Simulation summary

vacant N site near the interface of Si3N4 on both polar faces of Al0.25Ga0.75N, a-Si3N4/Al0.25Ga0.75N(000-1) N-face, interface 2, 4.0 Å into the a-Si3N4, site bonded to 3 Si
functional: HISS
remark: one site in one model; a metastable level in HSE06; the same calculation in HSE06 missed its lab check
+2/+1 trap level above the Al0.25Ga0.75N valence band edge: 1.96 eV
+1/0 trap level above the Al0.25Ga0.75N valence band edge: 4.30 eV

an N vacancy near the interface of Al2O3 on Al0.25Ga0.75N(0001), 1.5 Å into the Al0.25Ga0.75N from interface 1, the Ga face, (0001), of Al0.25Ga0.75N against Al2O3, at a site bonded to 1 Al + 3 Ga
functional: TASK
remark: one site in one model; a metastable level in HSE06; the same calculation in HSE06 missed its lab check
0/-1 trap level above the Al0.25Ga0.75N valence band edge: 2.98 eV